Formula  Space group  Case  Functional  Remark  Saddle-point volume minus initial-state volume for a basal-plane jump [Å³]  Vineyard attempt frequency in the basal plane [THz]  Modulus of the saddle-point imaginary phonon frequency for migration perpendicular to the c axis [THz]
WSi2  I4/mmm  W on Si's site paired with one Si vacancy  r²SCAN  not checked against measurements; uses lower magnetic states in which it wasn't relaxed  3.4  10  3.2